When the aqueous cleavage of the Si-N bond of the silicon oxynitride cluster model Si(OSiH3)3-NHSiH3 by F⁻ with NH4⁺ (3 additional explicit water molecules, 1 M preassociated etchant, associative pathway) is calculated with LC-ωPBE-D3(BJ)/SMD//B3LYP-D4 (remark: this method missed its lab check; ωB97M-V's Si-N barriers are far below those from measured etch rates), the Gibbs energy barrier at 25 °C (largest rise from the reactants or any minimum reached first) is 53.1 kJ/mol and the log10 of the Eyring rate per bond in s⁻¹ (25 °C, 1 mol/L of preassociated etchant) is 3.5. We ran PBE0-D3(BJ)/SMD//B3LYP-D4 on OH⁻-mediated Ge–O cleavage of Ge(OH)3-OSiH3, a cluster model of oxidized SiGe, in aqueous solution (6 additional explicit water molecules, 1 M etchant, associative mechanism) (remark: this method missed its lab check) and found that its Gibbs energy barrier at 25 °C (largest rise from the reactants or any minimum reached first) is 31.8 kJ/mol and its log10 of the Eyring rate per bond in s⁻¹ (25 °C, 1 mol/L of etchant) is 7.2.